Calculated properties

WNiSi in Cmcm by DFT-r2SCAN → ΔH$_f$ -0.42 eV per atom